compound & system & method & remark & result \\
\hline
orthorhombic-phase (100) HfO2 on top of a-Al2O3 & mean line of the regular O atoms inside the amorphous Al2O3 in a stack & HSE06 ΔSCF & one small model of the interface; the band offset between the layers probably has the wrong sign & O 1s core-level shift relative to the mean binding energy inside orthorhombic HfO2 0.74 eV \\
freestanding (100)-oriented Hf0.5Zr0.5O2 thin film 6 cation layers thick, cut from the ferroelectric orthorhombic Pca2_1 phase & spontaneous polarization along c, Hf and Zr on alternating atomic planes, 2:1 F-for-O exchange, 1 O replaced per 26 Å² of each surface & r²SCAN+rVV10 & not checked against measurements & ⟨d_bond⟩ in cation layer 1 from the P+ face 2.087 Å; ⟨d_bond⟩ in cation layer 2 from the P+ face 2.134 Å; ⟨d_bond⟩ in cation layer 3 from the P+ face 2.137 Å; ⟨d_bond⟩ in cation layer 4 from the P+ face 2.137 Å; ⟨d_bond⟩ in cation layer 5 from the P+ face 2.134 Å; ⟨d_bond⟩ in cation layer 6 from the P+ face 2.085 Å \\
Wulff-shaped particle of α-PbO2-type (Pbcn) TiO2 & bare, from bulk and surface energies alone & r²SCAN+rVV10 & this method missed its lab check; probably wrong, as the bulk phases come out in the wrong order & equivalent sphere diameter above which it is more stable than the rutile (P42/mnm) phase (at that phase's density) 23 nm \\
α-quartz SiO2(0001) with a geminal silanol density of 9.7 nm⁻², after 0.7 nm⁻² of surface OH was swapped for Cl & cell area 1.44 nm² & r²SCAN+rVV10 & - & Bader charge state (average net charge) of newly added Cl attached to 1 Si -0.77 e; mean bonded Cl-Si interatomic distance, added Cl attached to 1 Si 2.051 Å \\
silicon (Si) & nitrogen at an interstitial site complexed with oxygen at an interstitial site, global-minimum configuration found for each charge state & HSE06 & - & ΔE^f (q = +1, EF = Ev, hydrostatic, ΔV/V0 = -1.5%) 125 meV; ΔE^f (q = +1, EF = Ev, hydrostatic, ΔV/V0 = +1.5%) -119 meV; change in defect formation energy at -2% biaxial strain in the (001) plane, most favorable orientation, charge state +1, Fermi level at the VBM -80 meV; change in defect formation energy at +2% biaxial strain in the (001) plane, most favorable orientation, charge state +1, Fermi level at the VBM -221 meV; E_form(ε = -1%) − E_form(ε = 0), uniaxial σ ∥ [110], q = +1, EF = EV, lowest-energy orientation -17 meV; E_form(ε = +1%) − E_form(ε = 0), uniaxial σ ∥ [110], q = +1, EF = EV, lowest-energy orientation -104 meV \\
a-SiCN:H (39 at.% H, Si36N22C28H54) & reaction Si-CH3 + H2 → Si-H + CH4 of one molecule with one Si-CH3 bond, product formed by breaking one 1.87 Å Si-C bond singled out for a low TS, attacked Si center bearing 2 N and 2 C, outgoing C attached to 3 H and 1 Si with its other bonds 109°, 110° and 114° from the one that breaks & r²SCAN+rVV10 & the glass is a bond-switching model & distance of the molecule's attacking hydrogen atom from the attacked silicon atom 1.50 Å \\
bare Ru(0001) slab & N atom (in C8H24N4Ta; bonded to 2 C and Ta; N-C 1.44 Å, N-Ta 2.07 Å) of reacted Ta(NMe2)5 (split into C8H24N4Ta (on Ru) and C2H6N (on Ru)), θ = 0.99 nm⁻² & r²SCAN on r²SCAN+rVV10 geometries & other products may be lower; the hole is probably overscreened in this small cell; a charge-transfer final state, so the main line may lie higher & atoms-in-molecules (AIM) charge on N with the core vacancy present and its charge counted -1.19 e; change in adsorbate Bader electron population from the ground state to the core-hole state (overestimates electron transfer) 0.84 \\
Al adatom on Al-terminated D023 Al3Zr(101) & ideal bulk truncation, energetically most favorable termination & PBEsol & not checked against measurements & effective formation energy with chemical potentials set by the stoichiometric bulk crystal at 300 °C 0.57 eV \\
O interstitial near the Si(001) interface with Si4O5N2 & 1.0 Å into the Si from interface 2, bonded to 2 Si at charge 0 & r2SCAN & one site in one model; shallow levels aren't counted & thermodynamically stable charge state across the entire band gap of Si 0.00 e \\
bare TiN(100) & reaction [CH3O]* + Mo(PhEt)2 → [CH3O]Mo(PhEt)* + PhEt (Mo(PhEt)2 = bis(ethylbenzene)molybdenum) at a full inhibitor layer of trimethoxy(propyl)silane (bound by Si(nPr)(OMe)3 → SiC5H13O2* + CH3O*; 1.7 per nm²), 1.78 nm² cell & optB88-vdW//r²SCAN+rVV10 & not checked against measurements & reaction energy from the separated reactants to the adsorbed products 0.98 eV; reaction energy including product desorption, relative to the separated reactants 0.32 eV \\
Cl substituting for Co at the coincidence interface of Si-terminated CoSi2(111) with two sheets of graphene & substituting for Co 0.8 Å from the interface plane, one solute atom per 1.10 nm², matched at 3:7 surface cells, rotated by 10.9°, graphene strained by 0.1% and 0.1% & r²SCAN+rVV10 & not checked against measurements; an idealized interface, with no sites tried inside the graphene; the solute relaxes over 1 Å off that site & E_seg relative to a substitutional site in bulk CoSi2 (negative if bound) -3.10 eV \\
hydrogenated silicon-rich silicon nitride (SRN, a-SiN:H, H atomic fraction 13%) represented by Si52N56H16 & reaction Si-H + HF → Si-F + H2 of one molecule with one Si-H bond, one representative scissile bond of 1.48 Å, first coordination shells: 1 H and 3 N around the attacked Si, 1 Si around the leaving H & r²SCAN on r²SCAN+rVV10 geometries & not checked against measurements; the glass is a bond-switching model & pre-reaction complex (PRC) formation energy from the free gas molecule and the empty glass host -0.32 eV \\